{"formula": "MgCd7O8", "sg": "Cm", "xc": "DFT-LDA", "remark": "doubtful: it includes the strain energy of another functional's geometry", "heat of formation [eV/atom]": -1.28}
{"formula": "CuTa2O6", "sg": "P42/mnm", "xc": "DFT (PBEsol)", "heat of formation [eV/atom]": -2.36}